Crystal & Space group & Theory & Result \\
\hline
ordered Sr$_{0.5}$Ca$_{0.5}$Cl$_{2}$ & P4/mmm, #123 & GGA-PBEsol & highest zone-centre vibration of the computed cell 222.0 cm⁻¹ \\
BaSi3In & Fmm2 & HSE & density of states within about 0.4 eV of the Fermi level 0.290 states/eV per atom \\